Calculated properties

When Na3ClBr2 (P-3m1) is calculated with HSE06+BSE, the binding energy of the lowest direct exciton is 0.836 eV, the energy of the lowest bright exciton is 4.567 eV and the refractive index at 589 nm with excitons is 1.851.